According to optB88-vdW, NaAuPbTe2 in P2/c has an E_f of -0.5 eV atom⁻¹.
According to GGA-PBEsol, MgYCu4 in F-43m has an E_f of -0.2 eV atom⁻¹.
According to SevenNet-l3i5 (machine-learned potential), AgLiHgSiS4 in I-4, No. 82 has an E_f of -0.6 eV atom⁻¹.
At the optB88-vdW level, SrMg2In3Pd2 in Cm, No. 8 (remark: doubtful: it includes the strain energy of another functional's geometry) shows an E_f of -0.5 eV atom⁻¹.
At the PBEsol+D3(BJ) level, SrHg2Mg2 in I4/mmm, No. 139 (remark: doubtful: it includes the strain energy of another functional's geometry) shows an E_f of -0.4 eV atom⁻¹.
According to SevenNet-l3i5 (machine-learned potential), CaY2Al9 in R-3m, No. 166 has an E_f of -0.4 eV atom⁻¹.
At the SOGGA level, BeZn2S2Se in I-4m2, No. 119 shows an E_f of -0.8 eV atom⁻¹.
At the AM05 level, MgLa2Ag in Fm-3m, No. 225 shows an E_f of -0.1 eV atom⁻¹.
According to HSE, In3Al5P6Sb2 in R3m, No. 160 (remark: doubtful: it includes the strain energy of another functional's geometry) has an E_f of -0.4 eV atom⁻¹.
According to r²SCAN, In2Ga3As3P2 in R3m has an E_f of -0.4 eV atom⁻¹.
According to DFT-LDA, MgSnO3 in R32, No. 155 has an E_f of -2.4 eV atom⁻¹.
At the PET-MAD-S 1.6 (machine-learned potential) level, SrMg2P2 in P-3m1, No. 164 shows an E_f of -1.2 eV atom⁻¹.
At the r²SCAN+D3(BJ)-ATM level, ZnCd2C3N6 in C2/m shows an E_f of -0.1 eV atom⁻¹.
According to DFT-LDA, Al4SnO8 in C2/m (remark: doubtful: it includes the strain energy of another functional's geometry) has an E_f of -3.0 eV atom⁻¹.
At the BEEF-vdW level, Al7P4As3 in R3, No. 146 shows an E_f of -0.6 eV atom⁻¹.
At the BLYP level, Ti3WRu2 in P4/mmm, No. 123 shows an E_f of -0.5 eV atom⁻¹.
According to AM05, ZnIn2GeN4 in I-42m, No. 121 has an E_f of -0.1 eV atom⁻¹.
According to DFT-LDA, NiAsSe in Pmn21 has an E_f of -0.3 eV atom⁻¹.
According to HSE, CsAuZnTe2 in Cmme, No. 67 has an E_f of -0.7 eV atom⁻¹.
At the r²SCAN level, TaPd2In in P4/mmm, No. 123 shows an E_f of -0.4 eV atom⁻¹.
At the SevenNet-0 (machine-learned potential) level, HfZr2TiN2 in Amm2, No. 38 shows an E_f of -1.2 eV atom⁻¹.
According to r²SCAN, SrAuSb in P-6m2, No. 187 has an E_f of -1.0 eV atom⁻¹.
At the SevenNet-0 (machine-learned potential) level, ScCu5 in P6/mmm, No. 191 shows an E_f of -0.1 eV atom⁻¹.
At the DFT-LDA level, Mg4CuAl in I422, No. 97 shows an E_f of 0.0 eV atom⁻¹.